Calculated properties

Calculations on tetragonal P42/nmc ZrO₂ with La and Mo substituting 6.25% and 3.12% of the cations, respectively (zero stress, one Zr₂₉La₂MoO₆₄ special quasirandom structure (SQS)) with r2SCAN meta-GGA (remark: the same calculation in r2SCAN+rVV10 missed its lab check) yield an energy relative to the polar Pca21 phase of -2.7 meV per formula unit.

With r²SCAN+rVV10, we obtain for t-phase Hf₀.₇₅Zr₀.₂₅O₂ (P42/nmc) with 6.25% La (cation-site basis) and 1.56% compensating O vacancies (O-site basis) (zero stress, one Hf₂₃Zr₇La₂O₆₃ special quasirandom structure (SQS)) (remark: this method missed its lab check; the tetragonal cell is distorted, and is tetragonal only on average) an energy relative to the polar Pca21 phase of 29.6 meV per formula unit.

With DFT-LDA, we obtain for La-W co-doped m-Hf₀.₅Zr₀.₅O₂ (P21/c), 12.5 cat% La and 6.25 cat% W (zero stress, one Hf₁₃Zr₁₃La₄W₂O₆₄ special quasirandom structure (SQS)) (remark: not checked against measurements; the monoclinic phase is strongly distorted) an energy relative to the polar Pca21 phase of -17.1 meV per formula unit.

With r2SCAN meta-GGA, we obtain for tetragonal P42/nmc ZrO₂ co-doped with La on 6.25% of cation sites and H on 3.12% of anion sites (zero stress, one Zr₃₀La₂O₆₂H₂ special quasirandom structure (SQS)) (remark: the same calculation in r2SCAN+rVV10 missed its lab check) an energy relative to the polar Pca21 phase of 27.3 meV per formula unit.

With DFT-LDA, we obtain for tetragonal (P42/nmc) HfO2 with Y on 6.25% of the cation sites and V on 6.25% of the cation sites (stress-free, one quasi-random Hf28Y2V2O64 cell) (remark: the same calculation in r2SCAN+rVV10 missed its lab check; the tetragonal cell is distorted, and is tetragonal only on average) an energy relative to the polar Pca21 phase of -10.8 meV per formula unit.

Calculations on sulfur-substituted monoclinic HfO₂, space group P21/c, with S on 3.12% of anion sites (supercell of Hf₃₂O₆₂S₂, σ_ij = 0 for all components) with r²SCAN+rVV10 (remark: not checked against measurements) yield an energy relative to the polar Pca21 phase of -51.0 meV per formula unit.

Calculations on Si,Ti co-doped antipolar orthorhombic Pbca ZrO₂ with 3.12% Si and 3.12% Ti on the cation sites (zero stress, one Zr₃₀SiTiO₆₄ special quasirandom structure (SQS)) with DFT-LDA (remark: not checked against measurements; the polar phase is strongly distorted) yield an energy relative to the polar Pca21 phase of -4.5 meV per formula unit.

Calculations on t-phase Hf₀.₅Zr₀.₅O₂ (P42/nmc) with 12.5% Ho (cation-site basis) and 3.12% compensating O vacancies (O-site basis) (zero stress, one Hf₁₄Zr₁₄Ho₄O₆₂ special quasirandom structure (SQS)) with r2SCAN meta-GGA (remark: the same calculation in r2SCAN+rVV10 missed its lab check) yield an energy relative to the polar Pca21 phase of -8.4 meV per formula unit.

With r²SCAN+rVV10, we obtain for Ca-W co-doped m-ZrO₂ (P21/c), 3.12 cat% Ca and 3.12 cat% W (zero stress, one Zr₃₀CaWO₆₄ special quasirandom structure (SQS)) (remark: not checked against measurements) an energy relative to the polar Pca21 phase of -29.4 meV per formula unit.

With DFT-LDA, we obtain for Eu-substituted Pbca ZrO₂ (antipolar orthorhombic), Eu/(all cations) = 6.25%, compensating O vacancy site fraction = 1.56% (zero stress, one Zr₃₀Eu₂O₆₃ special quasirandom structure (SQS)) (remark: not checked against measurements) an energy relative to the polar Pca21 phase of -7.5 meV per formula unit.

Calculations on tetragonal HfO₂ in P42/nmc with Al at 12.5% and Si at 6.25% of the cation sites and O vacancies at 3.12% of the O sites for charge neutrality (zero stress, one Hf₂₆Al₄Si₂O₆₂ special quasirandom structure (SQS)) with HSE06 on r²SCAN+rVV10 geometries (remark: the same calculation in r2SCAN+rVV10 missed its lab check; the tetragonal cell is distorted, and is tetragonal only on average) yield an energy relative to the polar Pca21 phase of -88.0 meV per formula unit.

Calculations on scandium and vanadium co-doped o-HfO₂ (Pbcn), dopant contents 3.12% Sc and 3.12% V of cation sites (zero stress, one Hf₃₀ScVO₆₄ special quasirandom structure (SQS)) with r2SCAN meta-GGA (remark: not checked against measurements) yield an energy relative to the polar Pca21 phase of 6.6 meV per formula unit.